Compound	System	Theory	Bader atomic charge of the Cu atom taking part in the reaction, at the transition state [e]	Bader atomic charge of the Hf atom taking part in the reaction, at the transition state [e]	Bader atomic charge of the Cl atom taking part in the reaction, at the transition state [e]
clean Cu(111) surface	reaction HfCl4 → HfCl3* + Cl* at a full inhibitor layer of (dimethylamino)dimethyl(octyl)silane (bound by SiMe2(nOct)(NMe2) → SiC12H28N* + ½ H2; 1.3 per nm²), less one molecule per cell,, A = 1.48 nm² per cell	r²SCAN+rVV10	0.12	2.18	-0.60